Simulation summary

Compound	Space group	Theory	Result
GaAs grown in a hydrogen ambient (10^−1 bar, 1000 °C, anion share 0.57) with Be at a doping level of 10^18.55 cm⁻³ and given a post-growth anneal at 550 °C	-	r2SCAN	log₁₀ of the free-hole density nh in cm⁻³ 18.55; acceptor level above the valence band maximum 0.0202 eV; log10 of the compensating charge concentration in cm⁻³ 14.05; chemical potential excess over saturation -1.27 eV
rhombohedral ZrTaC2	No. 166	r2SCAN	formation energy -0.90 eV/atom